Computed values

formula  space group  case  theory  no. of unpaired electrons for defect charge 0  no. of unpaired electrons for defect charge -1
IGZO  No. 160  Ba_Ga  DFT (r2SCAN)  1  0.0